First-principles data

compound, space group, case, functional, result
Mg3FeB8, Cmmm, +1% biaxial strain in the (001) plane, DFT-PBE, density of states within about 0.4 eV of the Fermi energy 0.319 states/eV per atom; spin polarization near the Fermi level -5.24 %; maximum site-projected spin moment 1.755 μB; strain energy per atom 1.989 meV/atom; ⟨σ∥⟩ (tension positive) 3.406 GPa
tetragonal HfMn4Al8, "I4/mmm, tetragonal", -, DFT-PBE, density of states within about 0.4 eV of the Fermi energy 0.667 states/eV per atom
Nb2TiMoS8, Cm, -, AM05, density of states within about 0.4 eV of the Fermi energy 0.369 states/eV per atom
Hf3Nb3CrN7, Cm, -0.75% biaxial strain in the (010) plane, DFT-PBE, density of states within about 0.4 eV of the Fermi energy 0.311 states/eV per atom
tetragonal La2MnSb4, "P-4m2, tetragonal", +1.8% shear deformation between [100] and [001], DFT (LDA), density of states within about 0.4 eV of the Fermi energy 0.455 states/eV per atom; maximum site-projected spin moment 3.578 μB
trigonal HfReS2Se2, "P3m1, trigonal", -, DFT-PBE, density of states within about 0.4 eV of the Fermi energy 0.432 states/eV per atom
T2-V5B2Si, -, "uniaxially strained by +2% along [001], zero transverse strain", DFT (r2SCAN), density of states within about 0.4 eV of the Fermi energy 0.436 states/eV per atom; applied uniaxial stress (σ > 0 for tension) 8.186 GPa
monoclinic ordered CoGe0.25Si0.75, "P2_1, monoclinic", -, DFT (LDA), density of states within about 0.4 eV of the Fermi energy 0.405 states/eV per atom